Computed values

Crystal	Symmetry	Case	Functional	Remark	Largest local magnetic moment on any atom [μ_B]	Lowest site magnetic moment (largest moment taken as positive) [μ_B]	Signed sum of atomic magnetic moments in the 9-atom cell [μ_B]
Co	Fm-3m	unsupported (111) film with a thickness of 1.8 nm, made, 9-layer slab	RPBE on rescaled PBEsol geometries	a lower magnetic state may have been missed	1.76	1.70	15.44